Calculated properties

| crystal | symmetry | system | experiment | method | remark | result |
|---|---|---|---|---|---|---|
| Fe2Co3Ga | C2/m | - | - | BLYP | - | magnetic moment 1.54 μB/atom |
| orthorhombic ordered Sc0.2Al0.4Ga0.4N | Imm2, orthorhombic | - | - | GGA-PBEsol | - | calculated lowest direct bandgap 2.636 eV |
| monoclinic manganese(II) bromide | C2/m, monoclinic | - | MnBr2 (trigonal, P-3m1): ordered moment = 5 μB (for Mn, 1.35 K) | HSE06+D3(BJ) | - | hole effective mass m_h* harmonically averaged over directions 0.916 m_0; max. atomic spin moment m_s 4.647 Bohr magnetons |
| BaSeCl | C2/m | on the lattice of BaSCl | - | HSE06 hybrid DFT | - | calculated energy band gap 2.72 eV |
| trigonal Ga3Se2S | P3m1, trigonal | (0001) in-plane biaxial strain of +1.5%, no out-of-plane cell relaxation | - | r²SCAN+D3(BJ) | - | hole effective mass m_h* harmonically averaged over directions 0.360 m_0; strain energy 4.093 meV/atom; average in-plane normal stress (+ tensile, − compressive) 1.768 GPa |
| r-TiAl2 | - | biaxially strained by -0.75% in the (001) plane | - | rMS-RPBEl | - | N(E) within ~0.4 eV of E_F 0.434 states/eV per atom |
| triclinic C14H16Cl2N2O6 | P-1, triclinic | - | - | DD-RSH-CAM | - | calculated lowest direct bandgap 4.327 eV |
| hexagonal Mg4ScAlO7 | P6_3/mmc, hexagonal | - | - | r2SCAN meta-GGA | - | hole effective mass m_h* harmonically averaged over directions 1.367 m_0 |
| trigonal Hf3Pt2NiSi3 | P3m1, trigonal | - | - | PET-OMat-S (machine-learned potential) | - | formation enthalpy -0.92 eV/atom |
| ordered NbS1.5Te0.5 | - | ultrathin sheet, uniaxially strained by +1.6% along a shortest lattice vector, transverse dimensions unchanged | - | GGA-PBEsol | doubtful | vacuum work function 5.75 eV |
| orthorhombic Ag13In3 | Amm2, orthorhombic | [100] axis strained by +2%, remaining dimensions unchanged | - | HSE06 hybrid DFT | - | calculated energy band gap 0.00 eV |
| TiVO3 | Pm-3m | - | - | HSE06 hybrid DFT | not the ground state; doubtful: it includes the strain energy of another functional's geometry | formation enthalpy -2.15 eV/atom |
| monoclinic Ba2Pd2Ag | C2/c, monoclinic | at the lattice parameters of Sr2Pd2Ag | - | GGA-PBEsol | - | N(E) within ~0.2 eV of E_F 0.466 states/eV per atom; arithmetic mean of the Voigt and Reuss shear moduli 21.73 GPa; Young's modulus (Voigt–Reuss–Hill average) 59.27 GPa; isotropic Poisson ratio (VRH) 0.364; v_L (polycrystal) 3.476 km/s; S-wave velocity of the polycrystalline material 1.608 km/s |
| A15 Mo3Ge | - | - | - | r2SCAN meta-GGA | - | atomic volume 15.0 Å^3/atom |
| LaRuAl | C2/m | - | - | OFR2 | doubtful: it includes the strain energy of another functional's geometry | formation enthalpy -0.47 eV/atom |
| cubic CdAuSn | F-43m, cubic | - | - | GGA-PBEsol | - | N(E) within ~0.2 eV of E_F 0.309 states/eV per atom; Fermi velocity averaged over the Fermi surface 11.05 10⁵ m/s |
| tetragonal ordered Si0.3Ge0.7 | I-4m2, tetragonal | - | - | PET-OMAD-S (machine-learned potential) | - | atomic volume 21.8 Å^3/atom |
| tetragonal FeRh2Al | P4/mmm, tetragonal | - | - | PET-OMat-S (machine-learned potential) | - | C44 112.4 GPa; isotropic Poisson ratio (VRH) 0.301; v_L (polycrystal) 5.804 km/s; S-wave velocity of the polycrystalline material 3.098 km/s; θ_D^el 432.1 K |
| tetragonal AgNaIn2S4 | I-42m, tetragonal | - | - | PET-OMat-S (machine-learned potential) | - | softest optical mode frequency at q = 0 (negative if unstable) 45.12 cm⁻¹ |
| rhombohedral Pb4SrTe5 | R-3m, rhombohedral | biaxially strained by +0.8% in the (0001) plane | - | GGA-PBEsol | - | CBM effective mass 0.16 m_0 |
| trigonal HfZr2SiC4 | P3m1, trigonal | P = 10 GPa | - | HSE06 hybrid DFT | - | CBM effective mass 0.51 m_0 |
| cubic BaLu2O4 | Fd-3m, cubic | - | - | HSE06 hybrid DFT | - | calculated energy band gap 4.44 eV |
| tetragonal ScPd5Al4 | P4/mmm, tetragonal | - | - | HSE03 | - | N(E) within ~0.2 eV of E_F 0.356 states/eV per atom |
| cubic Pd3Mg7 | Im-3m, cubic | - | - | mBEEF | - | atomic volume 19.6 Å^3/atom |